Q: What does DFT-r2SCAN give for an O atom (bonded to 2 In and 1 Zn at 1.92 to 2.13 Å) in amorphous In-Ga-Zn oxide (In:Ga:Zn = 3:1:2) (defect-free, quenched sample 2) (remark: such values missed their lab check; a learned potential made the glass; the sign means little, as η is near 1)?
A: The C_Q (e²qQ/h) of ¹⁷O is 5.39 MHz and the η (EFG) is 0.91.

Q: What does ωB97M-V/SMD//B3LYP-D4 give for Ge–Ge bond scission by OH⁻ in water for the germanium model cluster GeH2(OH)–GeH3 (3 further explicit waters, etchant at 1 mol/L, associative path) (remark: this method missed its lab check)?
A: The ΔG(separated reactants → product complex) at 25 °C is 13.0 kJ mol⁻¹.

Task: estimate the ωB97X-D3(BJ) result for gaseous SiHCl2CH3.
Answer: dipole moment μ 2.09 D

Q: What does ωB97M-V//ωB97X-D3(BJ) give for the gas-phase dissociation CuCl(vtms) → Cu(vtms) + Cl (vtms: vinyltrimethylsilane) (remark: not checked against measurements)?
A: The D_0 is 5.16 eV.

Task: estimate the HSE06-D3//r²SCAN+rVV10 result for octafluorocyclobutane adsorbed on bare MgO(100) (coverage 0.71 per nm², intact) (remark: not checked against measurements).
Answer: adsorption energy E_ads (negative = exothermic) -0.50 eV

Task: estimate the rev-vdW-DF2//r²SCAN+rVV10 result for the removal of one surface atom as SiF3(g) on H-terminated Si(110) (one H per top Si atom) with 4.8 HF per nm² adsorbed (1.25 nm² cell) (remark: not checked against measurements; a rebuilt layer, which a real surface needn't reach; an upper bound).
Answer: lowest-energy removal cost among the sites examined, any ligands taken off the surface 2.96 eV

Task: estimate the scalar-relativistic MP2 result for a neutral B atom interacting with a neutral Se atom in vacuum (lowest electronic state found, classical scattering by the repulsive part of the potential, by centre-of-mass energy) (remark: not checked against measurements).
Answer: σ_MT(E = 100 eV) 2.23 Å², σ_MT(E = 300 eV) 1.18 Å², σ_MT(E = 1000 eV) 0.533 Å² and σ_MT(E = 3000 eV) 0.213 Å²

Q: What does r²SCAN+rVV10 give for a vacuum-separated Hf0.5Zr0.5O2 (111) slab containing 5 cation layers and constructed from the monoclinic structure (space group P21/c) (Hf and Zr in alternate planes, with 1 × (3 O replaced by 2 N) on each face per 49 Å² cell) (remark: not checked against measurements)?
A: The mean d(M–N_4c) on the lower-E_vac face is 2.14 Å, the average Bader charge of N bonded to 4 cations at the surface with the lower vacuum level is -1.70 e, the mean d(M–O_2c) on the lower-E_vac face is 2.05 Å, the average Bader charge of O bonded to 2 cations at the surface with the lower vacuum level is -1.32 e, the mean d(M–O_3c) on the lower-E_vac face is 2.18 Å and the average Bader charge of O bonded to 3 cations at the surface with the lower vacuum level is -1.35 e.

Task: estimate the ωB97M-V/SMD//B3LYP-D4 with 12 explicit outer waters result for [Pb(OH)(H2O)4]+ in water (roughly square pyramidal, singlet).
Answer: average total IAO charge on the outer-sphere water molecules 0.13 e

Q: What does DD-r²SCAN give for Si-site Mn in zincblende SiGe (an ordered alloy, in its lowest form at each charge) (remark: not checked against measurements)?
A: The lowest principal elastic dipole moment at charge 0 (positive sign: defect expands the lattice) is 0.5 eV, the intermediate principal elastic dipole component, charge 0 (sign convention: positive = expansive) is 0.5 eV and the largest eigenvalue of the defect force-dipole tensor at charge 0 (positive when the defect expands the lattice) is 7.5 eV.

Q: What does r²SCAN on HSE06 geometries give for O-site C in o-HfO2 (#29) (charge +3, spin 1/2, on the O site with 4 Hf at a mean 2.18 Å, about C1 symmetry, nucleus: O with 1 C at 1.39 Å and 3 Hf at 2.18 to 2.32 Å, 1.39 Å from the atom with the most spin) (remark: the electron may be partly the host's own)?
A: The ¹⁷O quadrupolar coupling constant C_Q is -6.73 MHz and the spin density integrated over the atom's Voronoi cell is 0.085 electrons.

Task: estimate the PBE0-D3(BJ)//ωB97X-D3(BJ) result for the process SnBr2I(g) + e⁻ → SnBrI(g) + Br⁺(g) + 2e⁻ (remark: not checked against measurements).
Answer: reaction threshold energy from thermochemistry at 0 K 13.37 eV

Task: estimate the r²SCAN ΔSCF on r²SCAN+rVV10 geometries result for a surface Al atom (bonded to 3 N, and to C of the adsorbate; 0.1 Å above the adsorbate-free surface's top heavy atom) beside intact adsorbed C2H4 on clean AlN(10-10) surface (coverage 1.08 per nm²) (remark: its lab check passed, but had no case like this).
Answer: Al 2p3/2 core-level shift with respect to the substrate line 0.07 eV, initial-state contribution to the Al 2p3/2 core-level shift relative to the substrate peak -0.08 eV and final-state contribution to the Al 2p3/2 core-level shift relative to the substrate peak 0.15 eV

Q: What does B2GP-PLYP-D3(BJ)//ωB97X-D3(BJ) give for the gas-phase dissociative electron attachment e⁻ + Mo(CO)2(PMe3) → Mo(CO)(PMe3)⁻ + CO (remark: not checked against measurements; a ground state's spin is unsure)?
A: The reaction threshold energy from thermochemistry at 0 K is 2.32 eV.

Q: What does optB88-vdW//r²SCAN+rVV10 give for the reaction HfCl4 → HfCl3* + Cl* at a full inhibitor layer of butyl(dimethylamino)dimethylsilane (bound by SiMe2(nBu)(NMe2) → SiC8H20N* + ½ H2; 1.3 per nm²) on clean copper (111) surface (1.48 nm² cell) (remark: not checked against measurements; the top may be a constrained point on the way into the layer)?
A: The saddle-point energy relative to the isolated reactants is -0.69 eV and the increase in TS energy caused by the inhibitor, relative to the uninhibited surface, each at its best site is 0.02 eV.

Task: estimate the LAK on r²SCAN geometries result for an In atom (neighbours O at 2.03, 2.04, 2.15 and 2.17 Å; nearest metal In at 3.07 Å; 2.57 Å from the defect) at an O vacancy (charge +1; the missing O was bonded to 2 In and 1 Zn; nearest metals In at 1.6 Å, Zn at 2.1 Å, In at 2.5 Å, In at 2.6 Å and Zn at 2.7 Å) in amorphous In-Zn mixed oxide with a molar In-to-Zn ratio of 5:1 (remark: not checked against measurements; a learned potential made the glass; it may ionize in a larger cell; the isotropic part lacks core polarization; this form is never the stable one in HSE06).
Answer: isotropic hyperfine parameter a for In-115 306 MHz, ¹¹⁵In hyperfine coupling tensor principal component (smallest in magnitude) 287 MHz, ¹¹⁵In A-tensor principal value (middle by absolute value) 294 MHz and principal value of A(¹¹⁵In) with the largest magnitude 337 MHz